| crystal | system | functional | remark | mean static permittivity (at fixed strain) | lowest principal static permittivity (at fixed strain) | middle principal static permittivity (at fixed strain) | highest principal static permittivity (at fixed strain) |
|---|---|---|---|---|---|---|---|
| Hf0.5Zr0.5O2, tetragonal, S.G. P42/nmc, cation sites 6.25% Al and 3.12% W | relaxed lattice parameters and positions (zero stress), one Zr15Hf14Al2WO64 SQS, no configurational averaging | PBEsol | the same calculation in r2SCAN+rVV10 missed its lab check; the tetragonal cell is distorted, and is tetragonal only on average; the cell is held, and may deform if free | 55.5 | 20.1 | 55.1 | 91.3 |